{"compound": "WTaSSe₃", "space_group": "P3m1, #156", "method": "r2SCAN+D3(BJ)", "remark": "without LO-TO splitting", "highest-frequency Γ mode without LO–TO splitting [cm-1]": 377}
{"compound": "TaCsOBrCl₃", "space_group": "P1, #1", "method": "GGA-PBEsol", "G_Hill [GPa]": 7.13, "E_VRH [GPa]": 17.16, "Poisson's ratio (Hill)": 0.204, "polycrystalline longitudinal elastic wave velocity vl [km/s]": 2.114, "transverse sound velocity vt of the polycrystalline aggregate [km/s]": 1.289}
{"compound": "Al₄Ni₂IrRu", "space_group": "Pmm2, #25", "method": "HSEsol", "DOS near EF (about ±0.2 eV) [states/eV per atom]": 0.298}
{"compound": "CaClI", "space_group": "C2/m, #12", "method": "HSE06+BSE", "binding energy of the lowest Q = 0 exciton [eV]": 1.037, "optical gap (lowest bright exciton) [eV]": 4.526, "real part of the complex refractive index at 589 nm with excitonic effects": 1.993}